optB88-vdW gives Ag$_{2}$LiAsTeSe$_{3}$ (space group P1) (remark: doubtful: it includes the strain energy of another functional's geometry) a mixing enthalpy with respect to I-4 Ag$_{2}$LiAsSe$_{4}$ and I-4 Ag$_{2}$LiAsTe$_{4}$ of -4.119 meV/atom.